{"compound": "monoclinic hafnia", "space_group": "P2₁/c", "system": "yttrium–tin defect pair (Y_Hf–Sn_Hf), charge +1, spin 1, about C1 symmetry, nucleus: Hf with 7 O at 2.01 to 2.34 Å, 3.8 Å from the atom with the most spin", "method": "HSE06", "remark": "the isotropic part lacks core polarization", "¹⁷⁷Hf A-tensor eigenvalue of smallest magnitude [MHz]": -11.9, "¹⁷⁷Hf principal hyperfine coupling constant (middle by magnitude) [MHz]": -13.2, "largest-magnitude principal value of the ¹⁷⁷Hf hyperfine tensor [MHz]": -13.7}
{"compound": "HZO", "space_group": "Pc", "system": "nitrogen–fluorine defect pair (N_O–F_O), polar orthorhombic phase, Hf and Zr in alternate (001) planes, charge +1, spin 1/2, on the O site with 1 Hf and 2 Zr at a mean 2.11 Å and the O site with 2 Hf and 1 Zr at a mean 2.11 Å, about C1 symmetry, nucleus: Hf with 5 O at 2.04 to 2.20 Å, 1 N at 2.17 Å and 1 F at 2.31 Å, 2.17 Å from the atom with the most spin", "method": "HSE06", "remark": "this charge is never the stable one; the isotropic part lacks core polarization", "¹⁷⁷Hf A-tensor eigenvalue of smallest magnitude [MHz]": -16.2, "¹⁷⁷Hf principal hyperfine coupling constant (middle by magnitude) [MHz]": -17.2, "largest-magnitude principal value of the ¹⁷⁷Hf hyperfine tensor [MHz]": -18.9}